Computed values

| compound | symmetry | system | functional | remark | result |
|---|---|---|---|---|---|
| RbLi3S2 | C2/m | +2.25% isotropic strain within the (100) plane | HSE06 | - | calculated band gap E_g 4.07 eV |
| TiCrAl6 | P4/mmm | - | r2SCAN | - | net spin moment 0.28 μB/atom |
| RbTaBr6 | R-3m | - | PET-MAD-S 1.6 (machine-learned potential) | without LO-TO splitting | top zone-centre optical mode 229 cm-1 |
| Ca2SnGeO6 | I4/m | - | GW (G0W0 from PBEsol) | - | calculated band gap E_g 3.98 eV |